When Si at the Σ19 (331) symmetric tilt boundary about the [1-10] axis in fcc Al (solute on the Al site 3.9 Å away from the interface plane, boundary area of 0.87 nm² per solute atom) is calculated with r2SCAN meta-GGA (remark: this method missed its lab check), the solute binding energy relative to a substitutional site in bulk Al, negative if bound is -0.08 eV.